DFT results

compound & space group & case & theory & ¹³C isotropic hyperfine parameter a$_{iso}$ [MHz] & ¹³C anisotropic hyperfine parameter b (A∥ = a + 2b) [MHz] & atomic spin population (Voronoi partitioning) [electrons] \\
\hline
C & Fd-3m & Cd substitutional (CdC), charge -1, spin 1/2, about C3v symmetry, nucleus: C with 4 C at 1.49 to 1.56 Å, 1.49 Å from the atom with the most spin, mean of 3 alike & DD-PBE0 on HSE06 geometries & -17.9 & 1.05 & 0.000 \\
beta-CSi & - & Be-for-Si substitution (BeSi), 3C polytype, charge 0, spin 1, about C2v symmetry, nucleus: C with 4 Si at 1.89 to 1.90 Å, 3.0 Å from the atom with the most spin, mean of 2 alike & PBEsol on HSE06 geometries & 4.05 & 2.59 & 0.050 \\